- α-cristobalite SiO2(101) with 4.9 single silanols per nm², loss peak (mostly the O-H stretch of OH bonded to Si) in the infrared difference spectrum (after less before, reacting groups only, field normal to the surface, 20 cm-1 line width) of the step Si-O-H* + HfCl4 → Si-O-HfCl3* + HCl (earlier: SiCl4 binds at O-H and loses Cl as HCl, then H2O replaces the grafted group's Cl with OH, releasing HCl (three times)), 1.6 nm² cell: r2SCAN+rVV10 (remark: such values missed their lab check in r2SCAN+rVV10; the product may have lower forms) band position (harmonic approximation) 3856 cm⁻¹